CoNi$_2$Si$_3$ (space group P2$_1$/m) | DFT-PBEsol | energy of formation -0.58 eV per atom
In$_5$GaP$_2$Sb$_4$ (space group Pmm2), neutral Ga self-interstitial ($\mathrm{Ga_{i}}$), 24-atom cell, from the pure elements | r2SCAN+D3(BJ) (remark: doubtful) | defect formation energy 1.59 eV
Sr2CuZn2Sb3 (space group P63/mmc), Hg substituting for Cu, 1 in 6 | optPBE-vdW | substitution energy 0.79 eV
GaAl$_2$AsSb$_2$ (space group I$\bar{4}$m2), Sn on the Ga site ($\mathrm{Sn_{Ga}}$), 1 in 5 | PBEsol+D3 | theoretical widest gap near the Fermi level 0.321 eV | theoretical gap between filled and empty levels 0.000 eV
BaSn$_2$Te$_3$ (space group C2/c), (100) slab, 14.0 Å film | TPSS | ionization potential 5.33 eV
Nb$_2$WMo$_3$ (space group Cmmm), (010) slab, 20.2 Å film | HISS (remark: doubtful) | density of states within about 0.2 eV of the Fermi level 0.465 states/eV per atom
Ca$_2$Pd (space group P$\bar{6}$2m), (10$\bar{1}$0) slab, 13.6 Å film | DFT (LDA) | work function 1.71 eV
RhIn$_4$ (space group P2/m), neutral In self-interstitial ($\mathrm{In_{i}}$), 30-atom cell | DFT-HSE06 | density of states within about 0.4 eV of the Fermi level 0.421 states/eV per atom
Cs$_5$F$_4$Cl (space group C2/m), (110) slab, 8.1 Å film | EV93 | ionization potential 4.80 eV
Ti$_6$GaSn$_2$ (space group P31m), neutral Sn antisite on the Ti site ($\mathrm{Sn_{Ti}}$) (11-fold site), 27-atom cell, from the pure elements | SCAN+rVV10 (remark: doubtful: it includes the strain energy of another functional's geometry) | defect formation energy 1.55 eV
CoGaGe (space group P4/nmm), (100) slab, 7.8 Å film | DFT-PBEsol | surface energy 1.31 J/m²
Sc4Ru3Ga (space group R-3m) | rMS-RPBEl (remark: doubtful: it includes the strain energy of another functional's geometry) | energy of formation -0.57 eV per atom